With r2SCAN+rVV10, we obtain for MgMn2Rh2P4 in P21/m a volume per atom of 14.5 A^3/atom.

Calculations on Mn16Ta17Zr4 in I4/mmm with r²SCAN yield a net magnetization of 0.00 μ_B/atom.

With PBEsol+DMFT at 600 K with a fixed double counting, paramagnetic, we obtain for C3CaFe4 in P4/mmm (double counting: fixed, bands: pbesol, kelvin: 600) a calculated paramagnetic-phase band gap from dynamical mean-field theory of 0.0 eV, a correlation-induced mass enhancement calculated with DMFT of 1.77, a DMFT Sommerfeld coefficient per mole of formula units of 50.1 mJ/(mol K²), a largest dynamically screened local magnetic moment along a single axis in the paramagnetic phase (DMFT) of 0.61 μ_B and a largest DMFT instantaneous on-site magnetic moment (z component) of 1.85 μ_B.

With r²SCAN, we obtain for FeN in Cmcm a D_calc of 4.95 g/cm^3 and a cohesive energy of 4.77 eV/atom.